Computed values

[r2SCAN with HSE06 band edges] BaNb2O6 in Pbam, N on O's site, site 4h at 0.11 0.8 0.5: emission FWHM at 300 K for electron capture in charge state 0 = 0.71 eV